When Th segregated at the Σ9 (114)[1-10] symmetric tilt grain boundary in fcc Ir (substituting for Ir 0.8 Å from the boundary plane, one solute atom per 1.25 nm²) is calculated with r²SCAN (remark: this method missed its lab check), the segregation energy relative to a substitutional site in bulk Ir (negative = favorable segregation) is -3.19 eV.